CuAu-I ordered InGaAs2 (space group P-4m2), In vacancy / r2SCAN+rVV10 with HSE06 band edges / zero-phonon line for electron capture in charge state -1: 0.44 eV / Franck-Condon shift d_FC for capture of an electron by a center of charge -1: 0.22 eV / avg. phonon energy (e⁻ capture at q = -1): 18 meV / lower bound on the Huang–Rhys factor S for electron capture in charge state -1: 12.0 / classical NMP barrier (e⁻ capture, initial charge state -1): 0.06 eV